Computed values

rev-vdW-DF2 predicts that BaCdBiF (P4/nmm) (remark: doubtful: the gap is so narrow that the bands may be crossed or inverted) has a calculated energy band gap of 0.14 eV. HSE06 hybrid DFT predicts that a (10$\bar{1}$0) slab of MnNi$_5$ (~7 Å thick ({11-20} of the parent hexagonal lattice)) has a calculated energy band gap of 0.00 eV. HSE06 hybrid DFT predicts that a (100)-oriented Mg$_8$Bi surface (I4/mmm, No. 139) (film 14.6 angstroms in thickness) has a calculated energy band gap of 0.00 eV. r2SCAN meta-GGA predicts that a (001) slab of Fe$_3$Co$_4$ (~10 Å thick ({100} of the parent cubic lattice), outermost Co replaced by Pd) has a calculated energy band gap of 0.00 eV.